| crystal | space group | lab value | method | result |
|---|---|---|---|---|
| Hf₃Ge₃N₈ | #146 | - | PBE | crystallographic density D_x 7.536 g/cm³; mean distance to the closest neighbouring atom 1.909 angstrom; unit-cell parameter a 10.12 angstrom; lattice constant c 6.447 angstrom; mean distance between the hafnium site and the 4 closest atoms 2.036 angstrom |
| MnFePtPd | #99 | - | PBEsol | crystallographic density D_x 12.28 g/cm³; mean distance to the closest neighbouring atom 2.615 angstrom; unit-cell parameter a 3.163 angstrom; lattice constant c 5.575 angstrom; mean distance between the palladium site and the 14 closest atoms 2.823 angstrom |
| MgP2H8 | P-3m1 | - | rev-vdW-DF2 | crystallographic density D_x 1.412 g/cm³; mean distance to the closest neighbouring atom 1.580 angstrom; unit-cell parameter a 4.752 angstrom; lattice constant c 5.671 angstrom; mean distance between the phosphorus site and the 4 closest atoms 1.519 angstrom |
| 2H-SiC | P63mc | density 3.2 g/cm³ (2H wurtzite, single crystal, X-ray density, X-ray diffraction), a = 3.076, c = 5.048 Å (wurtzite, 298 K) | PBEsol | crystallographic density D_x 3.221 g/cm³; mean distance to the closest neighbouring atom 1.883 angstrom; unit-cell parameter a 3.075 angstrom; lattice constant c 5.047 angstrom; minimum pair distance r_min around Si sites 1.883 angstrom |